Computed values

1. ordered Zr0.25Hf0.5Ti0.25O2 in C222: LDA (remark: doubtful: it includes the strain energy of another functional's geometry) mixing energy relative to ZrTi3O8 and ZrHf3O8 in the C222 structure 12.68 meV atom⁻¹
2. ordered Zr0.25Hf0.25Ti0.5O2 in P2: PBEsol (remark: doubtful: it includes the strain energy of another functional's geometry) mixing energy relative to ZrTi3O8 and ZrHf3O8 in the C222 structure 9.369 meV atom⁻¹